Relaxed structures from a DFT study of an ordered alloy with Ga on 1 of 16 W sites in W (Im-3m); neutral W15Ga cell of symmetry Pm-3m, in tension along [100]

They can include metastable forms, forms that only their symmetry keeps from distorting, and reference structures, such as a clean host or a free molecule. Many lattices were held, and may come from another functional.

The crystal with its guest (W15Ga), relaxed in r2SCAN with the lattice free:
{"group": "Pm-3m", "cell": {"a": 6.321}, "sites": [["Ga", "1a", 0, 0, 0], ["W", "1b", 0.5, 0.5, 0.5], ["W", "3c", 0, 0.5, 0.5], ["W", "3d", 0, 0, 0.5], ["W", "8g", 0.2516, 0.2516, 0.2516]]}

The crystal with its guest (W15Ga), relaxed in r2SCAN with its tensile strain held at 1% and its other strains free:
{"group": "P4/mmm", "cell": {"a": 6.303, "c": 6.385}, "sites": [["Ga", "1a", 0, 0, 0], ["W", "1b", 0, 0, 0.5], ["W", "1c", 0.5, 0.5, 0], ["W", "1d", 0.5, 0.5, 0.5], ["W", "2e", 0, 0.5, 0.5], ["W", "2f", 0, 0.5, 0], ["W", "8r", 0.2516, 0.2516, 0.2518]]}

The crystal with its guest (W15Ga), relaxed in r2SCAN with its tensile strain held at 2.5% and its other strains free:
{"group": "P4/mmm", "cell": {"a": 6.277, "c": 6.48}, "sites": [["Ga", "1a", 0, 0, 0], ["W", "1b", 0, 0, 0.5], ["W", "1c", 0.5, 0.5, 0], ["W", "1d", 0.5, 0.5, 0.5], ["W", "2e", 0, 0.5, 0.5], ["W", "2f", 0, 0.5, 0], ["W", "8r", 0.2515, 0.2515, 0.252]]}

The crystal with its guest (W15Ga), relaxed in r2SCAN with its tensile strain held at 5% and its other strains free:
{"group": "P4/mmm", "cell": {"a": 6.233, "c": 6.638}, "sites": [["Ga", "1a", 0, 0, 0], ["W", "1b", 0, 0, 0.5], ["W", "1c", 0.5, 0.5, 0], ["W", "1d", 0.5, 0.5, 0.5], ["W", "2e", 0, 0.5, 0.5], ["W", "2f", 0, 0.5, 0], ["W", "8r", 0.2514, 0.2514, 0.2525]]}

The crystal with its guest (W15Ga), relaxed in r2SCAN with its tensile strain held at 7.5% and its other strains free:
{"group": "P4/mmm", "cell": {"a": 6.185, "c": 6.796}, "sites": [["Ga", "1a", 0, 0, 0], ["W", "1b", 0, 0, 0.5], ["W", "1c", 0.5, 0.5, 0], ["W", "1d", 0.5, 0.5, 0.5], ["W", "2e", 0, 0.5, 0.5], ["W", "2f", 0, 0.5, 0], ["W", "8r", 0.251, 0.251, 0.2531]]}

The crystal with its guest (W15Ga), relaxed in r2SCAN with its tensile strain held at 10% and its other strains free:
{"group": "P4/mmm", "cell": {"a": 6.133, "c": 6.954}, "sites": [["Ga", "1a", 0, 0, 0], ["W", "1b", 0, 0, 0.5], ["W", "1c", 0.5, 0.5, 0], ["W", "1d", 0.5, 0.5, 0.5], ["W", "2e", 0, 0.5, 0.5], ["W", "2f", 0, 0.5, 0], ["W", "8r", 0.2505, 0.2505, 0.2537]]}

The crystal with its guest (W15Ga), relaxed in r2SCAN with its tensile strain held at 12.5% and its other strains free:
{"group": "P4/mmm", "cell": {"a": 6.078, "c": 7.112}, "sites": [["Ga", "1a", 0, 0, 0], ["W", "1b", 0, 0, 0.5], ["W", "1c", 0.5, 0.5, 0], ["W", "1d", 0.5, 0.5, 0.5], ["W", "2e", 0, 0.5, 0.5], ["W", "2f", 0, 0.5, 0], ["W", "8r", 0.2501, 0.2501, 0.2538]]}

The crystal with its guest (W15Ga), relaxed in r2SCAN with its tensile strain held at 17.5% and its other strains free:
{"group": "P4/mmm", "cell": {"a": 5.957, "c": 7.428}, "sites": [["Ga", "1a", 0, 0, 0], ["W", "1b", 0, 0, 0.5], ["W", "1c", 0.5, 0.5, 0], ["W", "1d", 0.5, 0.5, 0.5], ["W", "2e", 0, 0.5, 0.5], ["W", "2f", 0, 0.5, 0], ["W", "8r", 0.2497, 0.2497, 0.2519]]}

The crystal with its guest (W15Ga), relaxed in r2SCAN with its tensile strain held at 15% and its other strains free:
{"group": "P4/mmm", "cell": {"a": 6.019, "c": 7.27}, "sites": [["Ga", "1a", 0, 0, 0], ["W", "1b", 0, 0, 0.5], ["W", "1c", 0.5, 0.5, 0], ["W", "1d", 0.5, 0.5, 0.5], ["W", "2e", 0, 0.5, 0.5], ["W", "2f", 0, 0.5, 0], ["W", "8r", 0.2498, 0.2498, 0.2532]]}

The crystal with its guest (W15Ga), relaxed in PBEsol with the lattice free:
{"group": "Pm-3m", "cell": {"a": 6.296}, "sites": [["Ga", "1a", 0, 0, 0], ["W", "1b", 0.5, 0.5, 0.5], ["W", "3c", 0, 0.5, 0.5], ["W", "3d", 0, 0, 0.5], ["W", "8g", 0.2515, 0.2515, 0.2515]]}

The crystal with its guest (W15Ga), relaxed in PBEsol with its tensile strain held at 1% and its other strains free:
{"group": "P4/mmm", "cell": {"a": 6.277, "c": 6.358}, "sites": [["Ga", "1a", 0, 0, 0], ["W", "1b", 0, 0, 0.5], ["W", "1c", 0.5, 0.5, 0], ["W", "1d", 0.5, 0.5, 0.5], ["W", "2e", 0, 0.5, 0.5], ["W", "2f", 0, 0.5, 0], ["W", "8r", 0.2515, 0.2515, 0.2517]]}

The crystal with its guest (W15Ga), relaxed in PBEsol with its tensile strain held at 2.5% and its other strains free:
{"group": "P4/mmm", "cell": {"a": 6.25, "c": 6.453}, "sites": [["Ga", "1a", 0, 0, 0], ["W", "1b", 0, 0, 0.5], ["W", "1c", 0.5, 0.5, 0], ["W", "1d", 0.5, 0.5, 0.5], ["W", "2e", 0, 0.5, 0.5], ["W", "2f", 0, 0.5, 0], ["W", "8r", 0.2514, 0.2514, 0.2519]]}

The crystal with its guest (W15Ga), relaxed in PBEsol with its tensile strain held at 5% and its other strains free:
{"group": "P4/mmm", "cell": {"a": 6.204, "c": 6.61}, "sites": [["Ga", "1a", 0, 0, 0], ["W", "1b", 0, 0, 0.5], ["W", "1c", 0.5, 0.5, 0], ["W", "1d", 0.5, 0.5, 0.5], ["W", "2e", 0, 0.5, 0.5], ["W", "2f", 0, 0.5, 0], ["W", "8r", 0.2513, 0.2513, 0.2523]]}

The crystal with its guest (W15Ga), relaxed in PBEsol with its tensile strain held at 7.5% and its other strains free:
{"group": "P4/mmm", "cell": {"a": 6.156, "c": 6.768}, "sites": [["Ga", "1a", 0, 0, 0], ["W", "1b", 0, 0, 0.5], ["W", "1c", 0.5, 0.5, 0], ["W", "1d", 0.5, 0.5, 0.5], ["W", "2e", 0, 0.5, 0.5], ["W", "2f", 0, 0.5, 0], ["W", "8r", 0.251, 0.251, 0.2529]]}

The crystal with its guest (W15Ga), relaxed in PBEsol with its tensile strain held at 10% and its other strains free:
{"group": "P4/mmm", "cell": {"a": 6.103, "c": 6.925}, "sites": [["Ga", "1a", 0, 0, 0], ["W", "1b", 0, 0, 0.5], ["W", "1c", 0.5, 0.5, 0], ["W", "1d", 0.5, 0.5, 0.5], ["W", "2e", 0, 0.5, 0.5], ["W", "2f", 0, 0.5, 0], ["W", "8r", 0.2505, 0.2505, 0.2533]]}

The crystal with its guest (W15Ga), relaxed in PBEsol with its tensile strain held at 15% and its other strains free:
{"group": "P4/mmm", "cell": {"a": 5.985, "c": 7.24}, "sites": [["Ga", "1a", 0, 0, 0], ["W", "1b", 0, 0, 0.5], ["W", "1c", 0.5, 0.5, 0], ["W", "1d", 0.5, 0.5, 0.5], ["W", "2e", 0, 0.5, 0.5], ["W", "2f", 0, 0.5, 0], ["W", "8r", 0.2498, 0.2498, 0.2524]]}

The crystal with its guest (W15Ga), relaxed in PBEsol with its tensile strain held at 17.5% and its other strains free:
{"group": "P4/mmm", "cell": {"a": 5.919, "c": 7.397}, "sites": [["Ga", "1a", 0, 0, 0], ["W", "1b", 0, 0, 0.5], ["W", "1c", 0.5, 0.5, 0], ["W", "1d", 0.5, 0.5, 0.5], ["W", "2e", 0, 0.5, 0.5], ["W", "2f", 0, 0.5, 0], ["W", "8r", 0.25, 0.25, 0.2501]]}

The crystal with its guest (W15Ga), relaxed in PBEsol with its tensile strain held at 12.5% and its other strains free:
{"group": "P4/mmm", "cell": {"a": 6.045, "c": 7.082}, "sites": [["Ga", "1a", 0, 0, 0], ["W", "1b", 0, 0, 0.5], ["W", "1c", 0.5, 0.5, 0], ["W", "1d", 0.5, 0.5, 0.5], ["W", "2e", 0, 0.5, 0.5], ["W", "2f", 0, 0.5, 0], ["W", "8r", 0.2501, 0.2501, 0.2531]]}

The crystal with its guest (W15Ga), relaxed in RPBE with the lattice free:
{"group": "Pm-3m", "cell": {"a": 6.382}, "sites": [["Ga", "1a", 0, 0, 0], ["W", "1b", 0.5, 0.5, 0.5], ["W", "3c", 0, 0.5, 0.5], ["W", "3d", 0, 0, 0.5], ["W", "8g", 0.2517, 0.2517, 0.2517]]}

The crystal with its guest (W15Ga), relaxed in RPBE with its tensile strain held at 1% and its other strains free:
{"group": "P4/mmm", "cell": {"a": 6.364, "c": 6.446}, "sites": [["Ga", "1a", 0, 0, 0], ["W", "1b", 0, 0, 0.5], ["W", "1c", 0.5, 0.5, 0], ["W", "1d", 0.5, 0.5, 0.5], ["W", "2e", 0, 0.5, 0.5], ["W", "2f", 0, 0.5, 0], ["W", "8r", 0.2517, 0.2517, 0.2519]]}

The crystal with its guest (W15Ga), relaxed in RPBE with its tensile strain held at 2.5% and its other strains free:
{"group": "P4/mmm", "cell": {"a": 6.336, "c": 6.542}, "sites": [["Ga", "1a", 0, 0, 0], ["W", "1b", 0, 0, 0.5], ["W", "1c", 0.5, 0.5, 0], ["W", "1d", 0.5, 0.5, 0.5], ["W", "2e", 0, 0.5, 0.5], ["W", "2f", 0, 0.5, 0], ["W", "8r", 0.2516, 0.2516, 0.2522]]}

The crystal with its guest (W15Ga), relaxed in RPBE with its tensile strain held at 5% and its other strains free:
{"group": "P4/mmm", "cell": {"a": 6.29, "c": 6.701}, "sites": [["Ga", "1a", 0, 0, 0], ["W", "1b", 0, 0, 0.5], ["W", "1c", 0.5, 0.5, 0], ["W", "1d", 0.5, 0.5, 0.5], ["W", "2e", 0, 0.5, 0.5], ["W", "2f", 0, 0.5, 0], ["W", "8r", 0.2515, 0.2515, 0.2526]]}

The crystal with its guest (W15Ga), relaxed in RPBE with its tensile strain held at 7.5% and its other strains free:
{"group": "P4/mmm", "cell": {"a": 6.241, "c": 6.861}, "sites": [["Ga", "1a", 0, 0, 0], ["W", "1b", 0, 0, 0.5], ["W", "1c", 0.5, 0.5, 0], ["W", "1d", 0.5, 0.5, 0.5], ["W", "2e", 0, 0.5, 0.5], ["W", "2f", 0, 0.5, 0], ["W", "8r", 0.2511, 0.2511, 0.2532]]}

The crystal with its guest (W15Ga), relaxed in RPBE with its tensile strain held at 10% and its other strains free:
{"group": "P4/mmm", "cell": {"a": 6.188, "c": 7.02}, "sites": [["Ga", "1a", 0, 0, 0], ["W", "1b", 0, 0, 0.5], ["W", "1c", 0.5, 0.5, 0], ["W", "1d", 0.5, 0.5, 0.5], ["W", "2e", 0, 0.5, 0.5], ["W", "2f", 0, 0.5, 0], ["W", "8r", 0.2507, 0.2507, 0.2539]]}

The crystal with its guest (W15Ga), relaxed in RPBE with its tensile strain held at 15% and its other strains free:
{"group": "P4/mmm", "cell": {"a": 6.071, "c": 7.34}, "sites": [["Ga", "1a", 0, 0, 0], ["W", "1b", 0, 0, 0.5], ["W", "1c", 0.5, 0.5, 0], ["W", "1d", 0.5, 0.5, 0.5], ["W", "2e", 0, 0.5, 0.5], ["W", "2f", 0, 0.5, 0], ["W", "8r", 0.2499, 0.2499, 0.2535]]}

The crystal with its guest (W15Ga), relaxed in RPBE with its tensile strain held at 17.5% and its other strains free:
{"group": "P4/mmm", "cell": {"a": 6.005, "c": 7.499}, "sites": [["Ga", "1a", 0, 0, 0], ["W", "1b", 0, 0, 0.5], ["W", "1c", 0.5, 0.5, 0], ["W", "1d", 0.5, 0.5, 0.5], ["W", "2e", 0, 0.5, 0.5], ["W", "2f", 0, 0.5, 0], ["W", "8r", 0.25, 0.25, 0.2513]]}

The crystal with its guest (W15Ga), relaxed in RPBE with its tensile strain held at 12.5% and its other strains free:
{"group": "P4/mmm", "cell": {"a": 6.13, "c": 7.18}, "sites": [["Ga", "1a", 0, 0, 0], ["W", "1b", 0, 0, 0.5], ["W", "1c", 0.5, 0.5, 0], ["W", "1d", 0.5, 0.5, 0.5], ["W", "2e", 0, 0.5, 0.5], ["W", "2f", 0, 0.5, 0], ["W", "8r", 0.2503, 0.2503, 0.2538]]}
